V$_{2}$Fe$_{3}$Al in P4/mmm, tetragonal by PBEsol+SOC => net moment 0.1 μB/atom
Li$_{3}$SO$_{4}$F in P$\bar{4}$3m, cubic by PBEsol => energy of formation -2.1 eV/atom
La$_{3}$Y$_{3}$InGa$_{2}$Ge$_{3}$ in C2, monoclinic by PBEsol => bulk modulus 68 GPa
NiSe$_{2}$ (nickel diselenide) in P$\bar{3}$m1, trigonal, -1.2% biaxial strain in the (0001) plane by rVV10 => density of states within about 0.2 eV of the Fermi level 0.511 states/eV per atom, mean Fermi velocity 4.728 10⁵ m/s, energy relative to the unstrained cell 2.724 meV/atom, mean in-plane stress, positive in tension -1.954 GPa
PbZn$_{3}$O$_{4}$ in P$\bar{4}$m2, tetragonal by HSE06 => calculated smallest direct gap 2.185 eV, hole mass (harmonic mean over directions) 1.439 m_e
Y$_{2}$SiMoO$_{8}$ in I$\bar{4}$, tetragonal by r2SCAN+D3(BJ)-ATM => calculated band gap 2.7 eV
CaBeSi$_{2}$As$_{4}$ in I$\bar{4}$, tetragonal by LDA => hole mass (harmonic mean over directions) 0.760 m_e
PdCuMg$_{2}$ in P4/mmm, tetragonal by r2SCAN (remark: without LO-TO splitting) => top optical phonon 292 cm-1
AgGeSb in P2$_{1}$3, cubic by r2SCAN => volume 23 Å³/atom
BNbO$_{4}$ in F$\bar{4}$3m, cubic by SevenNet-0 (machine-learned potential) (remark: without LO-TO splitting) => top optical phonon 1131 cm-1
beta-PbO in Pbcm, -0.5% biaxial strain in the (100) plane by LDA => lowest optical phonon at the zone centre (negative if imaginary) 58.80 cm⁻¹
Nb$_{3}$Cu$_{2}$Al in P4/mmm, tetragonal by PET-OMat-S (machine-learned potential) => shear modulus (Hill average) 51.77 GPa, Young's modulus (Hill average) 139.6 GPa, elastic constant C11 226.4 GPa, elastic constant C12 118.8 GPa, elastic constant C13 122.7 GPa, elastic constant C33 198.7 GPa
KLiCdTe2 in I-4m2 by PBEsol => density 4.550 g/cm³, mean distance to the nearest neighbour 3.021 Å, lattice constant a 4.495 Å, lattice constant c 14.94 Å, mean distance from the Cd site to its 4 nearest neighbours 2.837 Å
ReB$_{2}$ (rhenium diboride) in R$\bar{3}$m, rhombohedral, -0.8% biaxial strain in the (10-10) plane by r2SCAN => lattice constant a 2.970 Å, lattice constant c 20.82 Å, density 13.11 g/cm³, mean distance to the nearest neighbour 1.905 Å, shortest distance from Re to its first shell of neighbours 2.156 Å, longest distance from Re to its first shell of neighbours 2.470 Å; vs lab value: unstrained ReB2 (P63/mmc): density = 12.669 g/cm³ (X-ray)
In$_{3}$GaAlP$_{5}$ in Cm, monoclinic by LDA => hole mass (harmonic mean over directions) 0.188 m_e, energy of mixing from Ga4AlP5 and In4AlP5 in the Imm2 structure 6.885 meV/atom
BaSr3Mg2AsP3 in Cm by WC => calculated band gap 1.1 eV
Mg$_{2}$Cd$_{3}$S$_{4}$Se in Imm2, orthorhombic by MS1 => mean electron mass 0.21 m_e
Lu$_{2}$Hf$_{2}$O$_{5}$Se$_{2}$ in I4/mmm, tetragonal, on the lattice of La2Hf2O5Se2 by r2SCAN => static permittivity 36
Ca$_{3}$Se$_{2}$Te in P$\bar{3}$m1, trigonal by LDA => hole mass (harmonic mean over directions) 0.368 m_e, shear modulus (Hill average) 33.77 GPa, Young's modulus (Hill average) 83.43 GPa, elastic constant C11 94.69 GPa, elastic constant C12 26.90 GPa
KCaI$_{2}$Br in P1, triclinic, +3% biaxial strain in the (001) plane by r2SCAN => energy relative to the unstrained cell 5.655 meV/atom, mean in-plane stress, positive in tension 0.717 GPa
Sc$_{2}$ZrN$_{3}$ in I4/mmm, tetragonal by r2SCAN => density of states within about 0.2 eV of the Fermi level 0.176 states/eV per atom
NbMoSe$_{3}$Te in P3m1, trigonal, -3% biaxial strain in the (0001) plane by LDA => calculated band gap 0.0 eV
Mg$_{2}$CdZn$_{2}$Se$_{5}$ in R3m, rhombohedral, on the lattice of Mg2CdZn2S5 by PET-OMat-S (machine-learned potential) (remark: without LO-TO splitting) => top optical phonon 375 cm-1
TaRh in P4/mmm, tetragonal by HSE06 => calculated band gap 0.0 eV; vs lab value: TaRh (phase not stated): band gap = 0 eV (a metal, no gap)
Pb$_{3}$GeSe$_{4}$ in R$\bar{3}$m, rhombohedral by HSE06 => calculated smallest direct gap 0.461 eV
MoOBr$_{2}$I$_{2}$ in C2/m, monoclinic, +0.75% biaxial strain in the (001) plane by HSE06 => density of states within about 0.2 eV of the Fermi level 0.118 states/eV per atom
ZnGePAs in R3m, at 1 GPa by optB86b-vdW => volume 21 Å³/atom
InAl2Se3 in C2/m, on the lattice of InAl2Te3 by MGGAC => calculated band gap 2.1 eV
VRhZn in P4/nmm, tetragonal, -3% biaxial strain in the (001) plane, other dimensions held by r2SCAN+D3(BJ)-ATM (remark: doubtful: the average over energy may be far from the value at the Fermi level itself, and can even change the other way) => density of states within about 0.2 eV of the Fermi level 0.547 states/eV per atom
ordered Hg$_{0.75}$Zn$_{0.25}$Te in I$\bar{4}$2m, tetragonal by HSE06 => energy of formation -0.4 eV/atom
ZrNb$_{2}$Mo$_{3}$ in P4/mmm, tetragonal by HSE06 => calculated band gap 0.0 eV
ordered Ta$_{0.25}$Nb$_{0.75}$C in Pm$\bar{3}$m, cubic by WC => energy of formation -0.6 eV/atom